DFT results

Within optB88-vdW//r2SCAN+rVV10, the reaction AlMe3 → C3H8Al* + H* (by C-H scission; AlMe3 = trimethylaluminium) at a full inhibitor layer of bis(dimethylamino)dimethylsilane (bound by SiMe2(NMe2)2 → SiC4H12N* + C2H6N*; 1.3 per nm²) on bare W(110) (1.48 nm² cell) (remark: not checked against measurements) is found to have a reaction energy (from the separated reactants to the adsorbed products) of -0.86 eV.

The reaction MoCl5 → MoCl4* + Cl* at a full inhibitor layer of aniline (bound by aniline → C6H6N* + ½ H2; 3.4 per nm²) on bare WC(0001), ending in W (0.88 nm² cell) was studied in r2SCAN+rVV10 (remark: not checked against measurements; other bonds change too), where its reaction energy (from the separated reactants to the adsorbed products) equals -4.55 eV.

Within ωB97M-V//r2SCAN+rVV10, the reaction Hhfac → hfac* + H* (by O-H scission, opening one of the surface's Si-O bonds; Hhfac = hexafluoroacetylacetone (enol)) on OH-terminated amorphous SiO<sub>2</sub> (4.1 OH nm⁻²) (1.45 nm² cell) (remark: not checked against measurements; one patch of a glass that a learned potential made; the slab has a lower form) is found to have a reaction energy (from the separated reactants to the adsorbed products) of -0.51 eV.

adsorbed MoCl<sub>5</sub> + adsorbed Si → adsorbed MoCl<sub>4</sub> + adsorbed SiCl on Si-terminated Mo<sub>3</sub>Si(110) was studied in optB88-vdW//rev-vdW-DF2 (remark: this method puts whole depositions too far uphill), where its reaction energy (each species adsorbed separately) equals -0.38 eV.

the reaction Al(CH3CH(CH2)CH3)3I* + TaI4* → Al(CH3CH(CH2)CH3)2I* + Ta(CH3CH(CH2)CH3)I4* on Al-terminated Al3Ta(110) was studied in rev-vdW-DF2 (remark: this method puts whole depositions too far uphill), where its reaction energy (each species adsorbed separately) equals 0.69 eV.

the reaction CH3CH2C(O)CCHCHCH* + O* → CH3CH2C(O)CCHCHC* + OH* on the Co(0001) surface was studied in optB88-vdW//rev-vdW-DF2 (remark: not checked against measurements), where its reaction energy (each species adsorbed separately) equals 0.21 eV.

Within optB88-vdW//r2SCAN+rVV10, the reaction O-H* + MoCp2H2 → O-MoH2(C5H5)* + CpH (MoCp2H2 = bis(cyclopentadienyl)dihydridomolybdenum) on hydroxylated monoclinic ZrO2(-111), with 4.5 bridging OH per nm² (1.33 nm² cell) (remark: not checked against measurements) is found to have a reaction energy (from the separated reactants to the adsorbed products) of -0.13 eV, a reaction energy (from the separated reactants to the separated products) of -0.04 eV and a desorption energy of the gaseous product of 0.09 eV.

Within r2SCAN+rVV10//rev-vdW-DF2, the reaction Ru(MeCp)* + O* → Ru(cyclo[C(CH2)CHCHCHCH])* + OH* on Ru(0001) (remark: this method puts whole depositions too far uphill) is found to have a reaction energy (each species adsorbed separately) of 0.60 eV.

the reaction Al(N(CH3)2)3F* → Al(N(CH3)2)2F* + N(CH3)2* on Al-terminated γ-TiAl(110) was studied in optB88-vdW//rev-vdW-DF2 (remark: this method puts whole depositions too far uphill), where its reaction energy (each species adsorbed separately) equals -0.51 eV.

Within RPBE//rev-vdW-DF2, the reaction SiOC(CH3)(CHC(CH3)(O))* → acac* + Si* on Si-terminated MnP-type RhSi(011) (axes b < a < c) (acac: acetylacetonate) (remark: not checked against measurements) is found to have a reaction energy (each species adsorbed separately) of 0.29 eV.

Within r2SCAN+rVV10, the reaction Ru(cymene)(chd) → Ru(cymene)* + chd (Ru(cymene)(chd) = (1,3-cyclohexadiene)(p-cymene)ruthenium) on AlN(0001), with NH2 on three in four of the top Al atoms and NH3 on the rest (1.00 nm² cell) (remark: not checked against measurements; crowded by its periodic images; the polar slab has an unscreened field) is found to have a reaction energy (from the separated reactants to the separated products) of 2.02 eV.

Within r2SCAN+rVV10//rev-vdW-DF2, the reaction CCHCHC* + O* → CCHCC* + OH* on Rh(211) (remark: not checked against measurements; the slab's lower magnetic state isn't used) is found to have a reaction energy (each species adsorbed separately) of 0.45 eV.

The reaction SiMe3(NMe2) → C5H14NSi* + H* (by C-H scission; SiMe3(NMe2) = (dimethylamino)trimethylsilane) on pristine TiC(100) (1.21 nm² cell) was studied in rev-vdW-DF2//r2SCAN+rVV10 (remark: not checked against measurements), where its reaction energy (from the separated reactants to the adsorbed products) equals 0.01 eV.

Within rev-vdW-DF2, SiHI<sub>3</sub>(ads) → SiI<sub>3</sub>(ads) + H(ads) on TiSi(210) (Si termination, b < c < a setting) (remark: not checked against measurements; an adsorbate has partly split) is found to have a reaction energy (each species adsorbed separately) of -0.20 eV.

the loss of one H atom from adsorbed CH<sub>3</sub>C(CH)NCHCHNC(CH<sub>2</sub>)CH<sub>3</sub> to the Al/Ni-terminated NiAl(110) surface, leaving CH<sub>3</sub>C(CH)NCHCHNC(CH)CH<sub>3</sub>* and H* was studied in optB88-vdW//rev-vdW-DF2 (remark: not checked against measurements), where its reaction energy (each species adsorbed separately) equals -0.13 eV.

The reaction Si-O + NH3 → Si-NH2 + H-O of one molecule with one Si-O bond in amorphous SiOCN with 11% H (modelled as Si40O40N18C10H14) (mean over 3 typical bonds) was studied in rev-vdW-DF2 on r2SCAN+rVV10 geometries (remark: the same calculation in r2SCAN+rVV10 missed its lab check on reaction energies; the glass is a bond-switching model; at some sites the attacked bond doesn't fully break), where its reaction energy (from the free gas and the empty glass, negative if favourable) equals 1.56 eV.